Calculated properties

With PBEsol ΔSCF on r2SCAN+rVV10 geometries, we obtain for a surface Ga atom (bonded to 3 As, and to O of the adsorbate; 0.5 Å below the adsorbate-free surface's top heavy atom) beside intact adsorbed MeOH on clean GaAs(110) (areal coverage of 0.74 per square nanometer) (remark: its lab check passed, but had no case like this; its calibration, in a metal, may not carry over) a Ga 2p3/2 core-level binding energy (CLBE, from the surface's pre-adsorption vacuum level, aligned to one measured peak) of 1121.83 eV.
Calculations on a defect pair of tin on a lattice site and zinc on a lattice site in diamond cubic silicon (Fd-3m) (charge -1, spin 1/2, about C3v symmetry, nucleus: Si with 4 Si at 2.35 to 2.36 Å, 5.99 Å from the atom with the most spin, mean of 3 alike) with r2SCAN on HSE06 geometries (remark: the isotropic part lacks core polarization) yield a Si-29 contact hyperfine constant of -9.63 MHz and an axial spin-dipolar term b of the ²⁹Si A-tensor (A∥ = a_iso + 2b) of -1.75 MHz.